Calculated properties

Task: estimate the MS0 result for Li2TeIBr5 (space group Cm) (-1% uniaxial strain along [100]).
Answer: calculated direct gap Eg,dir 2.377 eV

Task: estimate the PBE0-1/3 result for Co₄As₃PSeS₃ (space group R3).
Answer: θD from the mean sound velocity 602.7 K

Task: estimate the SCAN+rVV10 result for CoMn (space group Pm-3m).
Answer: net magnetization 2.06 Bohr magnetons per atom

Task: estimate the SCAN+rVV10 result for NbAlSn₂O₆ (space group Pmm2).
Answer: E_form -2.37 eV atom⁻¹

Q: What does PET-OMAD-S (machine-learned potential) give for YCaPS (space group R3m)?
A: The shear modulus (VRH average) is 45.76 GPa, the E_Hill is 111.8 GPa, the second-order elastic constant C11 is 127.2 GPa, the second-order elastic constant C12 is 34.00 GPa, the second-order elastic constant C13 is 41.24 GPa and the second-order elastic constant C33 is 114.5 GPa.

Task: estimate the r²SCAN result for AlInCaS₄ (space group Cmcm).
Answer: mean atomic volume 24.2 Å^3/atom

Q: What does PBEsol give for ZnCu₂Cl₄ (space group I-42m)?
A: The lowest ω_opt(Γ) (< 0 if imaginary) is 58.13 cm^-1, the mean clamped-ion dielectric constant is 4.125 and the mean long-wavelength refractive index is 2.031.

Q: What does r²SCAN give for CdAg₂GeS₂Se₂ (space group Fmm2)?
A: The conduction-band effective mass is 0.10 mₑ.

Q: What does BLYP give for dimolybdenum nitride (space group P-31m) (on the lattice of V2N)?
A: The DOS within ~0.2 eV of EF is 0.584 states/eV per atom.

Q: What does HSE06 give for WNbSe₄ (space group Cm) (on the lattice of NbWTe4)?
A: The DOS within ~0.2 eV of EF is 0.328 states/eV per atom.

Task: estimate the PET-OMat-S (machine-learned potential) result for Sr2LaSi6 (space group P6/mmm).
Answer: shear modulus (VRH average) 11.99 GPa, E_Hill 33.42 GPa, second-order elastic constant C11 69.00 GPa, second-order elastic constant C12 66.98 GPa, second-order elastic constant C13 30.85 GPa and second-order elastic constant C33 80.19 GPa

Q: What does r²SCAN give for Ta₂LiNaS₄ (space group P-3m1)?
A: The reciprocal of the direction-averaged inverse hole effective mass is 0.574 mₑ.

Q: What does MACE-MPA-0 (machine-learned potential) give for CaBO₃ (space group P1)?
A: The lowest ω_opt(Γ) (< 0 if imaginary) is 99.40 cm^-1.

Q: What does PBEsol give for KYTe2 (space group R-3m)?
A: The second-order elastic constant C44 is 20.19 GPa, the Γ-point frequency of the computational cell's topmost phonon branch is 181.9 cm^-1, the polycrystalline Poisson's ratio ν (Hill average) is 0.247, the aggregate compressional wave velocity VP is 3.427 km s⁻¹, the transverse wave speed cT in a polycrystalline solid is 1.987 km s⁻¹ and the θD from the mean sound velocity is 202.0 K.

Task: estimate the r²SCAN result for alpha-aluminum fluoride.
Answer: second-order elastic constant C44 89.23 GPa, Γ-point frequency of the computational cell's topmost phonon branch 711.5 cm^-1, polycrystalline Poisson's ratio ν (Hill average) 0.002, aggregate compressional wave velocity VP 6.584 km s⁻¹, transverse wave speed cT in a polycrystalline solid 4.652 km s⁻¹ and θD from the mean sound velocity 681.6 K

Task: estimate the r²SCAN result for NiAs-type barium oxide (+2% biaxial strain in the (10-10) plane, other dimensions held).
Answer: average nearest-neighbor distance ⟨dNN⟩ 2.756 angstrom, smallest first-neighbour distance of oxygen 2.756 angstrom and distance from O to its farthest first-shell neighbor 2.789 angstrom